First-principles data

At the LDA level, Cd$_{4}$SSe$_{2}$Te [P3m1] (remark: doubtful: it includes the strain energy of another functional's geometry) shows a formation enthalpy of -0.50 eV/atom. At the PBEsol level, CaSnTi2O6 [Pmm2] shows a formation enthalpy of -2.83 eV/atom. According to PBEsol, SrMgVO$_{4}$ [I4mm] (remark: doubtful: it includes the strain energy of another functional's geometry) has a formation enthalpy of -2.57 eV/atom. At the LDA level, Sn$_{2}$SSe [Pmn2$_{1}$] (remark: doubtful: it includes the strain energy of another functional's geometry) shows a formation enthalpy of -0.48 eV/atom. At the PBE+U level, MnZn$_{3}$Fe$_{8}$O$_{16}$ [P$\bar{4}$m2] shows a formation enthalpy of -1.77 eV/atom. According to LAK, Pb$_{4}$SnSe$_{5}$ [I4/mmm] (remark: doubtful: it includes the strain energy of another functional's geometry) has a formation enthalpy of -0.56 eV/atom. According to SevenNet-0 (machine-learned potential), AuLi$_{2}$Cl$_{3}$ [Cmcm] has a formation enthalpy of -1.26 eV/atom. At the PBE level, Ta$_{2}$O$_{5}$ (tantalum pentoxide) [I4/mmm] (remark: doubtful: it includes the strain energy of another functional's geometry) shows a formation enthalpy of -2.69 eV/atom. As measured, Ta2O5 (phase not stated) has a formation enthalpy of -489 kcal/mol (298 K). According to PBE, TaNbGe$_{2}$Si$_{2}$ [Cm] has a formation enthalpy of -0.30 eV/atom. At the SCAN level, InGa$_{3}$Al$_{2}$As$_{6}$ [P3m1] (remark: doubtful: it includes the strain energy of another functional's geometry) shows a formation enthalpy of -0.43 eV/atom. According to PBE+D3(BJ), CuInSSe [P3m1] has a formation enthalpy of -0.38 eV/atom. According to PBEsol, AuAlS2 [P4/mmm] (remark: doubtful: it includes the strain energy of another functional's geometry) has a formation enthalpy of -0.34 eV/atom.